DFT results

compound & space group & case & method & remark & result \\
\hline
3C-SiC & F-43m & F on C's site & HSE06 & further charges may be stable & charge-state transition level (+3/+2) referenced to the VBM 1.10 eV; charge-state transition level (+3/+2) under the CBM 1.13 eV; charge-state transition level (+2/+1) referenced to the VBM 1.57 eV; charge-state transition level (+2/+1) under the CBM 0.66 eV; charge-state transition level (+1/0) under the CBM 0.04 eV \\
3R beta-CuSCN & R3m & P on S's site & r2SCAN with HSE06 band edges & - & charge-state transition level (0/-1) referenced to the VBM 1.15 eV; charge-state transition level (0/-1) under the CBM 2.27 eV \\